(101) surface of α-cristobalite SiO2 with 4.9 Q³ silanols/nm², band of the O-H stretch of weakly hydrogen-bonded OH bonded to Si (one mode per cell) at the reacting site before the step Al-O-H* + Hf(NMe2)4 → Al-O-Hf(NMe2)3* + HNMe2 (earlier: AlMe3 monomer binds at O-H and loses Me as CH4, then H2O replaces the grafted group's Me with OH, releasing CH4 (twice)), slab model with a cell area of 1.6 nm²
functional: r2SCAN+rVV10
mean internuclear distance r of the bonds taking part in the stretch: 0.964 Å
interatomic force constant along the bond axis, from the Cartesian Hessian: 48.9 eV/Å²
length of the H···O hydrogen bond: 2.52 Å